Ruddlesden-Popper SnBa2O4 (space group I4/mmm), Mo_{Sn}, site fraction 1/5; LAK (remark: doubtful: the run may have ended in a false, metastable or unconverged electronic or spin state); calculated energy of the lowest unoccupied state relative to the highest occupied state 0.000 eV
PtHfSi (space group Pnma), Sn_{Si}, site fraction 1/8; PBEsol; calculated energy of the lowest unoccupied state relative to the highest occupied state 0.000 eV
HgCd3S2Te2 (space group Amm2), In_{Cd} (site 1 of 2), site fraction 1/12; HSE06; calculated energy of the lowest unoccupied state relative to the highest occupied state 0.000 eV
In2AsSb (space group Cm), Ga_{In} (site 6 of 8), site fraction 1/24; HISS+SOC (remark: doubtful: the k-mesh, or the interpolation on it, may be too coarse); calculated energy of the lowest unoccupied state relative to the highest occupied state 0.087 eV